crystal	space group	functional	result
ZrTlCs2OF5	I4mm, tetragonal	DFT-r2SCAN	shortest Zr–O bond length 1.89 Å; shortest Zr–F bond length 2.06 Å; shortest Tl–O bond length 2.51 Å; shortest Cs–F bond length 3.31 Å
La5GeS4	I4/m	r2SCAN+rVV10	shortest La–S bond length 2.96 Å; shortest La–Ge bond length 2.97 Å